Crystal  Symmetry  Method  Result
Th7Ni3  P63mc  r2SCAN  formation energy -0.26 eV per atom
(HF)(NF₃)  No. 36  r²SCAN+D3  volume 12.3 Å³ per atom
LuReSi  No. 62  r2SCAN  density 12.67 g/cm³; energy above competing phases 22 meV/atom; cohesive energy 6.13 eV/atom; states at Fermi level 0.32 per eV per atom
inverse perovskite Ti₃InN  -  r²SCAN+rVV10  magnetic moment 0.00 μB per atom